Computed values

* NiTi₂S₄ in C2/m: GGA-PBE average nearest-neighbor distance at the 9-coordinate Ti site 2.691 angstrom